First-principles data

When Sr2ZnGe3 (P63/mmc) is calculated with r²SCAN, the average volume per atom is 24.8 Å^3/atom.